{"compound": "NaBP2O7", "space_group": "P21/c", "method": "r2SCAN+rVV10", "ΔEf [eV atom⁻¹]": -2.45}
{"compound": "LuCo(BO3)2", "space_group": "R-3", "system": "temperature: 300, grain: 20", "method": "r2SCAN meta-GGA", "maximum directional lattice thermal conductivity at room temperature from the Boltzmann transport equation with r2SCAN [W m⁻¹ K⁻¹]": 14.47, "average lattice thermal conductivity κL at room temperature without isotope scattering (Boltzmann transport equation, r2SCAN) [W m⁻¹ K⁻¹]": 14.01, "Γ_4ph/Γ_total of heat-carrying phonons at room temperature (r2SCAN, BTE) [%]": 4, "MFP below which phonons contribute 50% of κ_lat at room temperature (r²SCAN, BTE) [nm]": 115.8}
{"compound": "CeCr2B6", "space_group": "Immm", "method": "a learned potential, quasi-harmonic to first order, on a structure that the potential relaxed and DFT didn't", "MLIP-predicted CLTE at room temperature, averaged over the three axes [×10⁻⁶ K⁻¹]": 5.8, "average coefficient of linear thermal expansion between 300 and 1000 K from a machine-learned interatomic potential [×10⁻⁶ K⁻¹]": 7.7, "MLIP-predicted mode-averaged Gruneisen parameter at room temperature": 1.36, "(∂P/∂T)_V at room temperature from a machine-learned interatomic potential [MPa/K]": 3.89, "MLIP-predicted coefficient of thermal expansion αa at room temperature [×10⁻⁶ K⁻¹]": 7.0, "linear thermal expansion coefficient along the b axis at room temperature from a machine-learned potential [×10⁻⁶ K⁻¹]": 7.8}
{"compound": "NaTaSeS", "space_group": "P3m1", "method": "HSE06 hybrid DFT", "calculated direct band gap [eV]": 1.80}
{"compound": "RbGeI3 (rubidium germanium triiodide)", "space_group": "R3c", "system": "start: r²SCAN", "method": "G₀W₀@r2SCAN", "G0W0-corrected r2SCAN minimum direct band gap [eV]": 1.71, "G₀W₀/r²SCAN gap difference Eg(direct) − Eg(fundamental) [eV]": 0.00}
{"compound": "LuSi3", "space_group": "Cmcm", "method": "r2SCAN+rVV10", "magnetization M [Bohr magnetons per atom]": 0.00}
{"compound": "KTlC4", "space_group": "Cmmm", "method": "r2SCAN+rVV10, for the best-conducting or the mean polarisation", "lowest plasmon resonance energy (max-conductivity or avg. polarization) [eV]": 7.49}
{"compound": "KMg2Zn2P3", "space_group": "R-3m", "method": "r2SCAN meta-GGA", "remark": "without LO-TO splitting", "highest optical phonon frequency at Γ [cm^-1]": 367}
{"compound": "PbBi2S4", "space_group": "Pnma", "method": "r2SCAN+rVV10", "ΔEf [eV atom⁻¹]": -0.52}
{"compound": "half-Heusler HfCoSb", "method": "HSE06 hybrid DFT", "calculated direct band gap [eV]": 2.49}
{"compound": "CuAu-ordered GaAlAs2", "space_group": "P-4m2", "method": "optB86b-vdW", "density [g/cc]": 4.43, "signed distance to the hull of all other phases (positive above) [meV/atom]": 4}
{"compound": "Zn2GeSiAs4", "space_group": "I-4", "method": "r2SCAN+rVV10", "m*_DOS,e [m_0]": 0.32, "minimum directional electron effective mass [m_0]": 0.18, "heaviest principal electron mass [m_0]": 0.20, "energy separation to the next conduction band at the CBM [eV]": 0.58, "m*_DOS,h [m_0]": 0.53, "mh* along the lightest direction [m_0]": 0.32}
{"compound": "TlSbSe2", "space_group": "R3m", "method": "r2SCAN meta-GGA", "remark": "without LO-TO splitting", "highest optical phonon frequency at Γ [cm^-1]": 169}
{"compound": "Ca7ZnTi8O24", "space_group": "R3", "method": "r2SCAN meta-GGA", "magnetization M [Bohr magnetons per atom]": 0.00}
{"compound": "BiCl2F", "space_group": "Pnma", "method": "r2SCAN+rVV10", "density [g/cc]": 5.60, "signed distance to the hull of all other phases (positive above) [meV/atom]": 18, "cohesion energy [eV atom⁻¹]": 3.20}
{"compound": "CaSnTeO6", "space_group": "P312", "method": "HSE06 hybrid DFT", "volume [Å3/atom]": 13.5}